| Formula | Space group | System | Method | Remark | Result |
|---|---|---|---|---|---|
| Rh(111)/bcc Ta(110) CSL heterointerface containing Mo | - | area per solute 0.75 nm², surface cell ratio 6:5, relative rotation 19.5°, residual Ta strain -0.4% / -2.4% | RPBE | the same calculation in r2SCAN missed its lab check; an idealized interface, with no sites tried inside the Ta; the conductor would break within itself first | ΔW_sep per solute atom (Rice-Wang), solute on the Rh fracture surface, negative for embrittlement -0.45 eV |
| polar orthorhombic (Pca21) ZrO2 with N on 3.12% of the anion sites and Cl on 3.12% of the anion sites | - | stress-free, Zr32O60N2Cl2 cell | DFT (LDA) | - | mean static k value at fixed strain 25.1; κ along the long axis a (static, fixed strain) 22.0; ε_22(0), electronic plus ionic, at fixed strain 26.7; static relative permittivity ε_r along the polar c-axis at constant strain 26.6 |
| In-Ga-Zn oxide (amorphous, 3:2:1 metal atomic ratio) | - | O atom (bonded to 2 In and 1 Ga; to 3 In and 1 Ga without the defect; 3.04 Å from the defect) at an O vacancy holding one H (charge -1; as H on metal; the missing O was bonded to 2 In and 1 Ga; nearest metals Ga at 1.7 Å, In at 1.8 Å, In at 2.2 Å, Ga at 3.1 Å and Ga at 3.4 Å) | LAK on r2SCAN geometries | such values missed their lab check; a learned potential made the glass; it may ionize in a larger cell; metals trap two of the electrons, and in HSE06 such forms are almost never as stable as charge +1 | ¹⁷O QCC (C_Q) 3.99 MHz |
| monoclinic HfO2 | P21/c | C on O's site next to In on Hf's site, charge 0, spin 1/2, on the O site with 3 Hf at a mean 2.08 Å, about C1 symmetry | PBEsol on HSE06 geometries | - | sum of C atomic spin populations 0.70 electrons; sum of Hf atomic spin populations 0.08 electrons; sum of In atomic spin populations 0.00 electrons; sum of O atomic spin populations 0.22 electrons |
| AlCl3* → AlCl2* + Cl* on Al/Co-terminated CoAl(110) with 6.6 Cl/nm² preadsorbed | - | simulation cell of 0.91 nm² in the surface plane | rev-vdW-DF2 | this method missed its lab check on clean surfaces' barriers; the layer rearranges into a higher form than its reference, and a lower one may exist; an adsorbed state may be short-lived; the saddle has no imaginary mode on a rigid slab | E_a from the adsorbed reactant 0.69 eV |
| monoclinic zirconium oxide | P2_1/c, #14 | substitutional Nb on the Zr site paired with substitutional Ge on the Zr site, lowest-energy configuration for each charge state | DFT-HSE06 | not checked against measurements | E_f(strained) − E_f(unstrained) for q = -1 at E_F = E_VBM, hydrostatic ΔV/V_0 = -1.5% 84 meV; E_f(strained) − E_f(unstrained) for q = -1 at E_F = E_VBM, hydrostatic ΔV/V_0 = +1.5% -70 meV; change in defect formation energy at -2% biaxial strain in the (001) plane for charge state -1, with the Fermi level at the VBM 64 meV; change in defect formation energy at +2% biaxial strain in the (001) plane for charge state -1, with the Fermi level at the VBM -126 meV; formation energy change ΔE_form at the VBM for defect charge -1 (uniaxial stress ∥ [100], -1% strain) 50 meV; formation energy change ΔE_form at the VBM for defect charge -1 (uniaxial stress ∥ [100], +1% strain) -53 meV |
| Si(111), with one H on each top Si atom | - | etch step (*Si)3SiI + HI(g) → (*Si)2SiI2 + *SiH (HI breaking the Si-Si back bond), 1.15 nm² cell | transition-state theory on HSE06-D3(BJ)//r2SCAN+rVV10 with a ωB97M-V cluster correction | r2SCAN+rVV10 missed its lab check on barriers | log10 of the forward rate per vacant site (s⁻¹) from the gas at a reactant partial pressure of 1 Torr and 25 °C -29.9; log10 of the forward rate per vacant site (s⁻¹) from the gas at a reactant partial pressure of 1 Torr and 250 °C -15.8; log10 of the forward rate per vacant site (s⁻¹) from the gas at a reactant partial pressure of 1 Torr and 600 °C -8.2; log10(k/s⁻¹) for barrier crossing from the adsorbed state at 25 °C -23.6; log10(k/s⁻¹) for barrier crossing from the adsorbed state at 250 °C -8.2 |
| polar orthorhombic (Pca21) HfO2 with Y on 6.25% of the cation sites and V on 6.25% of the cation sites | - | stress-free, one quasi-random Hf28Y2V2O64 cell, uniform polarization reversal with oxygen crossing the cation planes, through Pbcm | HSE06 on r2SCAN+rVV10 geometries | - | computed bandgap (at the transition state) 3.15 eV |
| bare (0001) face of beta-Si3N4 | - | F atom (in BF2; bonded to B, and to Si of the surface) of reacted BF3 (split into BF2 (on N and Si) and F (on Si)), θ = 0.67 nm⁻² | PBEsol ΔSCF on r2SCAN+rVV10 geometries | not checked against measurements; the surface is metastable, as it has a lower form; other products may be lower | F 1s binding energy minus that of F bonded to B in gaseous BF3 -0.17 eV |
| Hf on W's site in amorphous W50Si20N30 | - | mean over sites | DFT-r2SCAN | not checked against measurements; a learned potential made the glass; some hops end in hardly any well; sites were chosen for an easy hop of the host's atom | ΔE‡ for the hop into a neighboring W vacancy 0.91 eV |
| ZrB2 | P6/mmm | Ge on B's site, rich limits set by the pure elements or spontaneous vacancies, ignoring other compounds | DFT-r2SCAN | not checked against measurements; may not be converged with the cell's size | defect formation energy of dissolved Ge, Zr-rich chemical potentials, bulk Ge reference 1.62 eV; defect formation energy of dissolved Ge, B-rich chemical potentials, bulk Ge reference 3.22 eV |
| vanadium monocarbide | Fm-3m, #225 | V_C–B complex, B adjacent to 6 V | RPBE on rescaled r2SCAN geometries | not checked against measurements; run without spin, though r2SCAN would give the crystal moments | interstitial B–vacancy binding energy without zero-point correction (positive = attractive) 0.66 eV; trapping energy of interstitial boron at the vacancy (positive if trapping is favourable, including r2SCAN zero-point energy) 0.66 eV |
| (100) facet of HfF4 | - | ligand transfer F* + CH3COOH → CH3COO* + HF, which hands CH3COO to a top Hf atom (originally bonded to 6 F), lateral cell area of 1.52 nm² | HSE06-D3(BJ)//r2SCAN+rVV10 | r2SCAN+rVV10 missed its lab check on barriers | E_a from the adsorbed state 1.24 eV; transition-state energy relative to the separated reactants -0.52 eV; reverse activation barrier relative to the adsorbed products 0.30 eV |
| zircon-type hafnium orthosilicate | - | substitutional Ni on the Si site | DD-RSH-CAM | this method missed its lab check on levels | photoluminescence linewidth at 300 K for recombination of a valence-band hole with the defect in charge state -2 0.78 eV |
| wurtzite indium(III) nitride | - | substitutional Ti on the In site, defect charge of +1 | DFT-PBEsol | from a small supercell, whose images affect the defect strongly; the host's gap nearly or wholly closes in this functional | on-site force constant of Ti along the softest direction 21.5 eV/Å²; middle eigenvalue of the on-site force-constant matrix of Ti 22.2 eV/Å²; on-site spring constant k_max of titanium in the direction of greatest stiffness 22.2 eV/Å² |
| NH2/H-terminated AlN(10-10) (one NH2 on each surface Al, one H on each surface N) | - | band of the N-C stretch of CH2 bonded to C and N (mixed with the N-C stretch of CH3 bonded to N; 2 modes per cell) at the reacting site after the step N-H* + Hf(NEtMe)4 → N-Hf(NEtMe)3* + HNEtMe, lateral cell size 0.9 nm² | rev-vdW-DF2 | not checked against measurements; the product may have lower forms | infrared band strength per cell for out-of-plane polarisation 17 km/mol |
| diffusion of the Si self-interstitial along the coincidence interface of B20 CoSi(001) with Ta-terminated WC-type TaN(0001) | - | 8:21 coincidence cell, rotation angle 0°, TaN strained by -0.5% and -1.5% | RPBE | the same calculation in r2SCAN missed its lab check; an idealized interface; a path might leave an antisite behind; not relaxed in its magnetic state; the defect's lowest form includes an antisite, and might come apart; the interface was relaxed in a higher electronic state | lowest-direction migration energy relative to bulk 1.08 eV |
| alpha-gallium(III) nitride | - | interstitial F atom paired with substitutional Li on the Ga site, total spin moment of 1 μB in the -2 charge state and 0 μB in the -3 charge state | HISS | the pair isn't bound at some charges; such barriers missed their lab check, and real ones can be far lower | ΔE_b for electron capture, q = -2 (classical, from potential energy curves along the configuration coordinate) 0.01 eV; Marcus electron-capture barrier, q = -2 0.01 eV; nonradiative hole capture barrier in the Marcus approximation, charge state -3 before capture 0.67 eV |
| gaseous GaMe(NHMe) | - | name: methyl(methylamido)gallium | binary-encounter-Bethe (BEB) theory on G0W0 levels//ωB97X-D3(BJ) | not checked against measurements | 8 eV total electron ionisation (EI) cross-section 0.0765 Å²; 10 eV total electron ionisation (EI) cross-section 0.546 Å²; 12 eV total electron ionisation (EI) cross-section 1.22 Å²; 15 eV total electron ionisation (EI) cross-section 2.48 Å²; 20 eV total electron ionisation (EI) cross-section 5.23 Å²; 30 eV total electron ionisation (EI) cross-section 8.98 Å² |
| Al(CH3CH(CH2)CH3)(acac) adsorbed on Al-terminated Ni2Al3(10-11) | - | acac: acetylacetonate | RPBE//rev-vdW-DF2 | the same calculation in rev-vdW-DF2 missed its lab check | ΔE_form (ref. Al(s), CH4(g), H2O(g), H2(g)) 7.16 eV |
| hydrogenated amorphous SiC with 42 atomic percent hydrogen (simulated as Si40C44H60) | - | reaction Si-CH3 + CH3OH → Si-OCH3 + CH4 of one molecule with one Si-CH3 bond, for cleavage of one typical Si–C bond of length 1.88 Å, Si center bound to 4 C, departing C bound to 3 H and 1 Si, angles at C of 106°, 108° and 120° to the bond | PBE0-D3(BJ) on r2SCAN+rVV10 geometries | the same calculation in r2SCAN+rVV10 missed its lab check on reaction energies; the glass is a bond-switching model | E(reacted glass) + E(gas-phase by-product) − E(pristine glass) − E(gas-phase reactant) -1.23 eV |
| zinc blende GaN with Sb on 16.7% of the cation sites | - | stress-free, one quasi-random Ga40Sb8N48 cell | DFT-PBEsol | not checked against measurements | lattice parameter a 4.604 Å |
| rock-salt magnesia | - | Mg vacancy paired with substitutional Sc on the Mg site, charge 0, spin 1/2, about Cs symmetry, nucleus: Mg with 6 O at 2.01 to 2.22 Å, 2.22 Å from the atom with the most spin | DD-PBE0 on HSE06 geometries | HSE06, which gave the structure, may spread the hole too far | ²⁵Mg quadrupolar coupling constant C_Q 6.81 MHz; local spin population from Voronoi analysis 0.010 electrons |
| amorphous Ga-Zn-O with Ga:Zn = 2:1 | - | O atom (bonded to 2 Ga and 1 Zn; 2.66 Å from the defect) at an O vacancy (charge 0; the missing O was bonded to 2 Ga and 1 Zn; nearest metals Zn at 1.3 Å, Ga at 1.6 Å, Ga at 2.8 Å, Ga at 3.2 Å and Ga at 3.5 Å) | DFT-r2SCAN | not checked against measurements; a learned potential made the glass; includes a lasting rearrangement of the glass; with the core hole its sign may differ | initial-state ΔBE(O 1s) vs. the O mean in the defect-free film -0.28 eV; initial-state chemical shift of the O 1s XPS binding energy from the same atom's defect-free value -0.12 eV |